DFT results

| crystal | system | theory | remark | trap energy E<sub>T</sub> − E<sub>V</sub> for the +2/+1 transition, with E<sub>V</sub> of 4H-SiC [eV] | trap energy E<sub>T</sub> − E<sub>V</sub> for the +2/0 transition, with E<sub>V</sub> of 4H-SiC [eV] | trap energy E<sub>T</sub> − E<sub>V</sub> for the +1/0 transition, with E<sub>V</sub> of 4H-SiC [eV] |
|---|---|---|---|---|---|---|
| O vacancy near the interface of nitrided SiO2 on 4H-SiC(11-20) | 5.3 Å deep in the a-SiO<sub>2</sub> layer measured from interface 1, bonded to 2 Si | DFT (r2SCAN) | one site in one model; one charge is only metastable; the same calculation in HSE06 missed its lab check | -0.46 | -0.87 | -1.28 |